DFT results

According to HSE06 hybrid DFT, BeH4Mg [No. 63] has a calculated minimum direct band gap of 4.65 eV.
According to r2SCAN meta-GGA, TiWMn2 [Fm-3m] has a bulk modulus K of 259 GPa.
According to r2SCAN meta-GGA, BaBi12Cs5Mg6Mn6 [No. 25] has an enthalpy of formation of -0.42 eV atom⁻¹.
At the BEEF-vdW level, Ti4O3N2 [Immm] (compare: mixture) shows a DFT formation energy E_form (BEEF-vdW) of -2.328 eV atom⁻¹, a BEEF-vdW ensemble spread in E_form of 0.235 eV atom⁻¹, an ensemble error estimate for the energy with respect to the mixture of competing phases of 18 meV atom⁻¹ and a fraction of the ensemble in which it is lower in energy than the mixture of competing phases of 44 %.
At the r2SCAN meta-GGA level, LaMo3N5 [Pma2] shows a magnetization M of 0.00 Bohr magnetons per atom.
At the r2SCAN meta-GGA level, BaMnSbSe4 [No. 125] shows a calculated minimum direct band gap of 0.30 eV.
At the r2SCAN meta-GGA level, Cu7Ga4 [No. 25] (nonmagnetic calculation) shows an enthalpy of formation of -0.09 eV atom⁻¹.
According to r2SCAN meta-GGA, Ga2MgO6Sn [No. 2] has a mass density of 5.50 g/cm³ and a cohesive energy of the solid of 4.98 eV atom⁻¹.
According to r²SCAN+rVV10, BiCrMg2 [No. 51] has a mass density of 5.93 g/cm³, a decomposition energy (negative if stable) of 81 meV atom⁻¹, a cohesive energy of the solid of 2.59 eV atom⁻¹ and a D(E_F) of 0.31 per eV per atom.
At the r²SCAN+rVV10 level, ZnAl2SnO5 [C2/m] shows a mean atomic volume of 11.3 A^3/atom.
At the r²SCAN+rVV10 level, Zn9Be2Mn2As2Te10 [P42/nmc] shows a bulk modulus K of 56 GPa.
At the r2SCAN meta-GGA level, Al3Pt2V [No. 12] shows an enthalpy of formation of -0.88 eV atom⁻¹.
According to HSE06, with r²SCAN's spin-orbit correction, Bi2Mg8Te5 [No. 5] (light: 520, lifetime: 1, gap: HSE06, bands: semilocal) has a calculated cell absorber E_g of 1.89 eV.
At the r²SCAN+rVV10 level, CoTa2S6 [Pm] shows a mean atomic volume of 18.9 A^3/atom.
At the r2SCAN meta-GGA level, the (1 0 0) surface plane of CoGaMn2 [No. 136] shows a surface formation energy of 1.77 J m-2.
According to HSE06 hybrid DFT, α-MnO2 has a calculated minimum direct band gap of 3.12 eV. When MnO2 (pyrolusite, P42/mnm) is measured, the band gap is 0.25 eV.